DFT results

An In atom (bonded to 6 O; 2.62 Å from the defect) at interstitial H (charge +1; as a hydroxyl; nearest metals In at 2.6 Å, In at 2.6 Å, In at 2.9 Å, Ga at 3.1 Å and In at 3.1 Å) in a-InGaZnO4 at a low density of 5.24 g/cm³ was studied in DFT-r2SCAN (remark: not checked against measurements; a learned potential made the glass; without the cell's charged background, about 0.2 eV higher per unit of positive charge; with the core hole its sign may differ), where its initial-state In 1s binding-energy shift (relative to its element's mean in the defect-free film) equals 0.14 eV and its initial-state In 1s binding-energy shift (relative to the same atom without the defect) equals 0.14 eV.

Within rev-vdW-DF2 with HSE06 band edges, a P-for-In substitution in InAs (atoms exchanged with reservoirs of the pure elements) (remark: not checked against measurements) is found to have a formation energy with Fermi level in mid gap of 1.34 eV and a most stable charge with Fermi level in mid gap of 2 e.